Calculated properties

ordered In₀.₅Ga₀.₅As₀.₅Sb₀.₅ (P3m1) by PET-MAD-S 1.6 (machine-learned potential) (remark: doubtful: the cell and its end members may not have kept one structure) → energy of mixing from Ga2AsSb and In2AsSb in the P3m1 structure 66.99 meV/atom